| Compound | Symmetry | Case | Theory | Remark | Result |
|---|---|---|---|---|---|
| CrP$_2$O$_6$ | C2/c, No. 15 | - | r2SCAN+U and HSE06 | - | electronic contribution to the dielectric constant 2.74; ionic contribution to the dielectric constant 3.27; refraction index 1.66; optical birefringence 0.018; normal-incidence reflectance below the band gap 0.061; high-frequency polarizability α$_∞$ 9.43 Å³ per formula unit |
| Ga$_2$CuAgSe$_4$ | I$\bar{4}$, No. 82 | - | r²SCAN | - | Ag RMS displacement per axis at 0 K 0.052 Å; Cu RMS displacement per axis at 0 K 0.056 Å; Ga RMS displacement per axis at 0 K 0.045 Å; Se RMS displacement per axis at 0 K 0.043 Å |
| La3ScO6 | Cmc21 | - | r²SCAN | signs depend on the cell's orientation | frequency-doubling coefficient d$_{33}$ -4.99 pm/V; frequency-doubling coefficient d$_{31}$ 2.72 pm/V; frequency-doubling coefficient d$_{32}$ 2.46 pm/V |
| MgZr2O5 | Cmcm | holes | r2SCAN+SOC | - | Seebeck coefficient S at T = 600 K and doping concentration 1e+18 cm⁻³ 777 μV K⁻¹; Seebeck coefficient S at T = 600 K and doping concentration 1e+19 cm⁻³ 578 μV K⁻¹; Seebeck coefficient S at T = 600 K and doping concentration 1e+20 cm⁻³ 381 μV K⁻¹; Seebeck coefficient S at T = 600 K and doping concentration 1e+21 cm⁻³ 195 μV K⁻¹ |
| Zn$_2$SeS | P3m1, No. 156 | negative charge carriers (e⁻) | HSE06+SOC | - | Seebeck coefficient S at T = 900 K and doping concentration 1e+18 cm⁻³ -419 μV K⁻¹; Seebeck coefficient S at T = 900 K and doping concentration 1e+19 cm⁻³ -228 μV K⁻¹; Seebeck coefficient S at T = 900 K and doping concentration 1e+20 cm⁻³ -81 μV K⁻¹ |
| HgCu$_2$GeSe$_2$S$_2$ | Fmm2, No. 42 | - | r²SCAN | - | calculated minimum direct band gap with spin-orbit coupling 0.20 eV |
| VIn$_2$O$_5$ | Pna2$_1$, No. 33 | - | PBEsol+U | - | electronic contribution to the dielectric constant 6.29; ionic contribution to the dielectric constant 14.3; refraction index 2.51; optical birefringence 0.227; normal-incidence reflectance below the band gap 0.185; high-frequency polarizability α$_∞$ 14.2 Å³ per formula unit |
| ThPdIn | P-62m | - | r²SCAN | - | Th RMS displacement per axis at 298 K 0.083 Å; Pd RMS displacement per axis at 298 K 0.096 Å; In RMS displacement per axis at 298 K 0.085 Å |
| HfTiN2 | P4/mmm | - | r²SCAN | - | average on-site force constant of Hf 288 N/m; average on-site force constant of Ti 131 N/m; average on-site force constant of N 220 N/m |
| OsLa$_6$NaI$_{12}$ | R$\bar{3}$, No. 148 | at 300 K | r2SCAN+rVV10 | - | a-axis lattice thermal conductivity 0.56 W/mK; lattice thermal conductivity along the b axis 0.56 W/mK; lattice part of the thermal conductivity along c 0.51 W/mK |
| W$_2$NaRb$_3$O$_8$ | P$\bar{3}$m1, No. 164 | - | r²SCAN | without LO-TO splitting | top zone-centre optical mode 949 1/cm |
| Al$_2$Rb$_2$Sb$_2$O$_7$ | P$\bar{3}$m1, No. 164 | negative charge carriers (e⁻) | r2SCAN+SOC | - | Seebeck coefficient S at T = 900 K and doping concentration 1e+18 cm⁻³ -669 μV K⁻¹; Seebeck coefficient S at T = 900 K and doping concentration 1e+19 cm⁻³ -471 μV K⁻¹; Seebeck coefficient S at T = 900 K and doping concentration 1e+20 cm⁻³ -276 μV K⁻¹; Seebeck coefficient S at T = 900 K and doping concentration 1e+21 cm⁻³ -102 μV K⁻¹ |